DFT results

Task: estimate the DFT-PBE result for MgZn6O7 (Cm).
Answer: lattice constant a 10.84 Å, lattice constant b 3.276 Å, lattice constant c 9.791 Å, density 5.073 g/cm³, mean distance to the nearest neighbour 1.997 Å and β of the conventional cell 95.68 °

Q: What does DFT-PBE give for NiCo4V9Si8 (Immm, no. 71)?
A: The lattice constant a is 3.527 Å, the lattice constant b is 8.401 Å and the lattice constant c is 18.75 Å.

Task: estimate the DFT-PBE result for a 2D form of ZrHfSe2Te2.
Answer: lattice constant a 3.870 Å, lattice constant b 6.706 Å, mean distance to the nearest neighbour 2.758 Å, height between the outermost atoms 3.697 Å, shortest distance from Se to its first shell of neighbours 2.683 Å and longest distance from Se to its first shell of neighbours 2.710 Å

Task: estimate the DFT-PBE result for ordered AuGa0.5Al1.5 (Pmmm, no. 47) (at 9 GPa).
Answer: lattice constant a 3.613 Å, lattice constant b 3.881 Å, lattice constant c 7.564 Å, density 8.528 g/cm³, mean distance to the nearest neighbour 2.625 Å and shortest distance from Al to its first shell of neighbours 2.608 Å

Q: What does DFT-r2SCAN give for SnSi3C2Ge2 (Pm, no. 6) (-1.6% biaxial strain in the (010) plane)?
A: The lattice constant a is 5.017 Å, the lattice constant b is 3.622 Å, the lattice constant c is 7.132 Å, the density is 4.770 g/cm³, the mean distance to the nearest neighbour is 2.028 Å and the shortest distance from Sn to its first shell of neighbours is 2.212 Å.

Task: estimate the DFT-PBE result for CdCa3F8 (Cmmm, no. 65) (-1% uniaxial strain along [001]).
Answer: lattice constant a 7.842 Å, lattice constant b 11.04 Å, lattice constant c 3.855 Å, density 3.828 g/cm³, mean distance to the nearest neighbour 2.374 Å and shortest distance from Ca to its first shell of neighbours 2.373 Å

Q: What does DFT-PBE give for Ni2CoFeB4 (Pmm2, no. 25)?
A: The lattice constant a is 2.919 Å, the lattice constant b is 2.991 Å, the lattice constant c is 7.324 Å, the density is 7.151 g/cm³, the mean distance to the nearest neighbour is 1.952 Å and the shortest distance from Fe to its first shell of neighbours is 2.076 Å.

Q: What does DFT-PBE give for Fe6ErGe6 (P6/mmm, no. 191)?
A: The lattice constant a is 5.090 Å and the lattice constant c is 8.132 Å.